Simulation summary

r2SCAN+rVV10 predicts that the etch step (*Si)(*SiH)Si(OH)2 + H2O2(g) → (*Si)Si(OH)3 + *SiH(OH) (H2O2 breaking the Si-Si chain bond; once the site has reacted with 1 H2O) on hydrogen-terminated silicon (110) with one Si-H bond per top-layer atom (computational cell spanning 1.25 nm² in the surface plane) has a shorter formed Si–O bond length, final state of 1.62 angstrom and a dFS(Si-O), longer of two new bonds of 1.68 angstrom.